Simulation summary

crystal  method  remark  dissociation energy at 0 K [eV]
gas-phase dissociation AsH(CF3)⁺ (rearranged) → AsH + CF3⁺  ωB97M-V//ωB97X-D3(BJ)  not checked against measurements  2.72